Computed values

Ag2MgSnTe4 (I-4) by r2SCAN+rVV10 => rms displacement of Te along c at 298 K 0.149 angstrom, u_rms of Te perpendicular to c at 298 K 0.143 angstrom
SrMn3(PO4)3 (Imma) by r2SCAN+U => square root of the a-axis mean-square displacement of Sr at 298 K 0.094 angstrom, root-mean-square displacement of strontium atoms along b at 298 K 0.100 angstrom, rms displacement of Sr along c at 298 K 0.080 angstrom, square root of the a-axis mean-square displacement of Mn at 298 K 0.080 angstrom, root-mean-square displacement of manganese atoms along b at 298 K 0.074 angstrom, rms displacement of Mn along c at 298 K 0.082 angstrom
pyroxene-type FeGeO3 by r2SCAN+U => square root of the a-axis mean-square displacement of Fe at 298 K 0.083 angstrom, root-mean-square displacement of iron atoms along b at 298 K 0.078 angstrom, rms displacement of Fe along c at 298 K 0.074 angstrom, square root of the a-axis mean-square displacement of Ge at 298 K 0.066 angstrom, root-mean-square displacement of germanium atoms along b at 298 K 0.070 angstrom, rms displacement of Ge along c at 298 K 0.066 angstrom
MnAl2O4 (Imma) by r2SCAN+U => square root of the a-axis mean-square displacement of Mn at 298 K 0.070 angstrom, root-mean-square displacement of manganese atoms along b at 298 K 0.066 angstrom, rms displacement of Mn along c at 298 K 0.068 angstrom, square root of the a-axis mean-square displacement of Al at 298 K 0.064 angstrom, root-mean-square displacement of aluminum atoms along b at 298 K 0.059 angstrom, rms displacement of Al along c at 298 K 0.057 angstrom
CuRhSnSe4 (Imma) by DFT-r2SCAN => square root of the a-axis mean-square displacement of Cu at 298 K 0.121 angstrom, root-mean-square displacement of copper atoms along b at 298 K 0.108 angstrom, rms displacement of Cu along c at 298 K 0.112 angstrom, square root of the a-axis mean-square displacement of Rh at 298 K 0.072 angstrom, root-mean-square displacement of rhodium atoms along b at 298 K 0.069 angstrom, rms displacement of Rh along c at 298 K 0.069 angstrom
Ta5As4 (I4/m) by DFT-r2SCAN => rms displacement of Ta along c at 298 K 0.059 angstrom, u_rms of Ta perpendicular to c at 298 K 0.057 angstrom, rms displacement of As along c at 298 K 0.065 angstrom, u_rms of As perpendicular to c at 298 K 0.066 angstrom
KNa2BO3 (Pmmn) by DFT-r2SCAN => square root of the a-axis mean-square displacement of K at 298 K 0.129 angstrom, root-mean-square displacement of potassium atoms along b at 298 K 0.153 angstrom, rms displacement of K along c at 298 K 0.126 angstrom, square root of the a-axis mean-square displacement of Na at 298 K 0.111 angstrom, root-mean-square displacement of sodium atoms along b at 298 K 0.120 angstrom, rms displacement of Na along c at 298 K 0.111 angstrom
ordered Mg0.25Cd0.75O (Cmmm) by DFT-r2SCAN => square root of the a-axis mean-square displacement of Mg at 298 K 0.085 angstrom, root-mean-square displacement of magnesium atoms along b at 298 K 0.079 angstrom, rms displacement of Mg along c at 298 K 0.088 angstrom, square root of the a-axis mean-square displacement of Cd at 298 K 0.074 angstrom, root-mean-square displacement of cadmium atoms along b at 298 K 0.074 angstrom, rms displacement of Cd along c at 298 K 0.074 angstrom
CaTe2O5 (P21/c) by DFT-r2SCAN => square root of the a-axis mean-square displacement of O at 298 K 0.128 angstrom, root-mean-square displacement of oxygen atoms along b at 298 K 0.126 angstrom, rms displacement of O along c at 298 K 0.116 angstrom
MgGa2SiAs4 (I-42m) by DFT-r2SCAN => rms displacement of As along c at 298 K 0.091 angstrom, u_rms of As perpendicular to c at 298 K 0.088 angstrom
Y2IrO6 (P21/c) by DFT-r2SCAN => square root of the a-axis mean-square displacement of O at 298 K 0.088 angstrom, root-mean-square displacement of oxygen atoms along b at 298 K 0.086 angstrom, rms displacement of O along c at 298 K 0.092 angstrom
Mn2InTaO6 (R3) by r2SCAN+U => rms displacement of O along c at 298 K 0.087 angstrom, u_rms of O perpendicular to c at 298 K 0.078 angstrom
SrIn2N2 (P63/mmc) by DFT-r2SCAN => rms displacement of Sr along c at 298 K 0.079 angstrom, u_rms of Sr perpendicular to c at 298 K 0.071 angstrom, rms displacement of In along c at 298 K 0.068 angstrom, u_rms of In perpendicular to c at 298 K 0.075 angstrom, rms displacement of N along c at 298 K 0.080 angstrom, u_rms of N perpendicular to c at 298 K 0.074 angstrom
MnGaF5·2H2O (Imma) by r2SCAN+U => square root of the a-axis mean-square displacement of Mn at 298 K 0.088 angstrom, root-mean-square displacement of manganese atoms along b at 298 K 0.101 angstrom, rms displacement of Mn along c at 298 K 0.109 angstrom, square root of the a-axis mean-square displacement of Ga at 298 K 0.072 angstrom, root-mean-square displacement of gallium atoms along b at 298 K 0.080 angstrom, rms displacement of Ga along c at 298 K 0.092 angstrom
Nb4GaC3 (P63/mmc) by DFT-r2SCAN => rms displacement of Nb along c at 298 K 0.051 angstrom, u_rms of Nb perpendicular to c at 298 K 0.050 angstrom, rms displacement of Ga along c at 298 K 0.057 angstrom, u_rms of Ga perpendicular to c at 298 K 0.099 angstrom, rms displacement of C along c at 298 K 0.061 angstrom, u_rms of C perpendicular to c at 298 K 0.058 angstrom
BaMnO2Br (Cmcm) by r2SCAN+U => square root of the a-axis mean-square displacement of O at 298 K 0.085 angstrom, root-mean-square displacement of oxygen atoms along b at 298 K 0.148 angstrom, rms displacement of O along c at 298 K 0.083 angstrom, square root of the a-axis mean-square displacement of Br at 298 K 0.122 angstrom, root-mean-square displacement of bromine atoms along b at 298 K 0.140 angstrom, rms displacement of Br along c at 298 K 0.132 angstrom
Sr2Cu(AsO4)2 (C2/m) by DFT-r2SCAN => square root of the a-axis mean-square displacement of Sr at 298 K 0.091 angstrom, root-mean-square displacement of strontium atoms along b at 298 K 0.113 angstrom, rms displacement of Sr along c at 298 K 0.102 angstrom, square root of the a-axis mean-square displacement of Cu at 298 K 0.083 angstrom, root-mean-square displacement of copper atoms along b at 298 K 0.077 angstrom, rms displacement of Cu along c at 298 K 0.104 angstrom
ordered Mg0.5Cd0.5Se (R3m) by r2SCAN+rVV10 => rms displacement of Mg along c at 298 K 0.132 angstrom, u_rms of Mg perpendicular to c at 298 K 0.132 angstrom, rms displacement of Cd along c at 298 K 0.142 angstrom, u_rms of Cd perpendicular to c at 298 K 0.147 angstrom, rms displacement of Se along c at 298 K 0.124 angstrom, u_rms of Se perpendicular to c at 298 K 0.127 angstrom
Hf5CuSb3 (P63/mcm) by DFT-r2SCAN => rms displacement of Hf along c at 298 K 0.069 angstrom, u_rms of Hf perpendicular to c at 298 K 0.071 angstrom, rms displacement of Cu along c at 298 K 0.098 angstrom, u_rms of Cu perpendicular to c at 298 K 0.078 angstrom, rms displacement of Sb along c at 298 K 0.074 angstrom, u_rms of Sb perpendicular to c at 298 K 0.069 angstrom
alpha-cristobalite GeO2 by DFT-r2SCAN => rms displacement of Ge along c at 298 K 0.091 angstrom, u_rms of Ge perpendicular to c at 298 K 0.094 angstrom, rms displacement of O along c at 298 K 0.109 angstrom, u_rms of O perpendicular to c at 298 K 0.127 angstrom
Bi8Te9 (R-3m) by r2SCAN+rVV10 => rms displacement of Bi along c at 298 K 0.137 angstrom, u_rms of Bi perpendicular to c at 298 K 0.114 angstrom, rms displacement of Te along c at 298 K 0.116 angstrom, u_rms of Te perpendicular to c at 298 K 0.104 angstrom
CdZnSi2P4 (I-4) by DFT-r2SCAN => rms displacement of Cd along c at 298 K 0.105 angstrom, u_rms of Cd perpendicular to c at 298 K 0.098 angstrom, rms displacement of Zn along c at 298 K 0.100 angstrom, u_rms of Zn perpendicular to c at 298 K 0.097 angstrom, rms displacement of Si along c at 298 K 0.077 angstrom, u_rms of Si perpendicular to c at 298 K 0.079 angstrom
K3U2ZrO9 (P3m1) by r2SCAN+U => rms displacement of K along c at 298 K 0.111 angstrom, u_rms of K perpendicular to c at 298 K 0.110 angstrom, rms displacement of U along c at 298 K 0.050 angstrom, u_rms of U perpendicular to c at 298 K 0.051 angstrom, rms displacement of Zr along c at 298 K 0.058 angstrom, u_rms of Zr perpendicular to c at 298 K 0.057 angstrom
MgInAlS4 (I-4) by DFT-r2SCAN => rms displacement of S along c at 298 K 0.115 angstrom, u_rms of S perpendicular to c at 298 K 0.111 angstrom
Mg2CdSeS2 (Cmc21) by r2SCAN+rVV10 => square root of the a-axis mean-square displacement of Se at 298 K 0.109 angstrom, root-mean-square displacement of selenium atoms along b at 298 K 0.116 angstrom, rms displacement of Se along c at 298 K 0.125 angstrom, square root of the a-axis mean-square displacement of S at 298 K 0.113 angstrom, root-mean-square displacement of sulfur atoms along b at 298 K 0.110 angstrom, rms displacement of S along c at 298 K 0.115 angstrom
La2ScCrS6 (P21/c) by DFT-r2SCAN => square root of the a-axis mean-square displacement of Cr at 298 K 0.079 angstrom, root-mean-square displacement of chromium atoms along b at 298 K 0.077 angstrom, rms displacement of Cr along c at 298 K 0.075 angstrom, square root of the a-axis mean-square displacement of S at 298 K 0.095 angstrom, root-mean-square displacement of sulfur atoms along b at 298 K 0.090 angstrom, rms displacement of S along c at 298 K 0.091 angstrom
Hf2Al (I4/mcm) by DFT-r2SCAN => rms displacement of Hf along c at 298 K 0.078 angstrom, u_rms of Hf perpendicular to c at 298 K 0.073 angstrom, rms displacement of Al along c at 298 K 0.068 angstrom, u_rms of Al perpendicular to c at 298 K 0.078 angstrom
MgCdZn2Se4 (I-42m) by r2SCAN+rVV10 => rms displacement of Mg along c at 298 K 0.115 angstrom, u_rms of Mg perpendicular to c at 298 K 0.121 angstrom, rms displacement of Cd along c at 298 K 0.125 angstrom, u_rms of Cd perpendicular to c at 298 K 0.130 angstrom, rms displacement of Zn along c at 298 K 0.121 angstrom, u_rms of Zn perpendicular to c at 298 K 0.121 angstrom
Ba3Si2As4 (C2/c) by r2SCAN+rVV10 => square root of the a-axis mean-square displacement of Ba at 298 K 0.112 angstrom, root-mean-square displacement of barium atoms along b at 298 K 0.108 angstrom, rms displacement of Ba along c at 298 K 0.122 angstrom, square root of the a-axis mean-square displacement of Si at 298 K 0.091 angstrom, root-mean-square displacement of silicon atoms along b at 298 K 0.095 angstrom, rms displacement of Si along c at 298 K 0.099 angstrom
Na2S5 (Pnma) by DFT-r2SCAN => square root of the a-axis mean-square displacement of Na at 298 K 0.172 angstrom, root-mean-square displacement of sodium atoms along b at 298 K 0.158 angstrom, rms displacement of Na along c at 298 K 0.169 angstrom, square root of the a-axis mean-square displacement of S at 298 K 0.153 angstrom, root-mean-square displacement of sulfur atoms along b at 298 K 0.144 angstrom, rms displacement of S along c at 298 K 0.153 angstrom
Nb4Co5Bi5 (I-4) by DFT-r2SCAN => rms displacement of Nb along c at 298 K 0.063 angstrom, u_rms of Nb perpendicular to c at 298 K 0.064 angstrom, rms displacement of Co along c at 298 K 0.067 angstrom, u_rms of Co perpendicular to c at 298 K 0.067 angstrom, rms displacement of Bi along c at 298 K 0.069 angstrom, u_rms of Bi perpendicular to c at 298 K 0.069 angstrom
hcp Ag (P63/mmc) by DFT-r2SCAN => rms displacement of Ag along c at 298 K 0.097 angstrom, u_rms of Ag perpendicular to c at 298 K 0.100 angstrom